Computed values

Mo (space group Im-3m, cubic), ordered alloy formed by replacing 1 out of every 16 Mo atoms with Nb, neutral Mo15Nb supercell, space group Pm-3m, uniaxial tension along [100], transverse stresses relaxed by DFT (r2SCAN) => volume change (at 15% tensile strain) 5.8 %, volume change (at 17.5% tensile strain) 6.0 %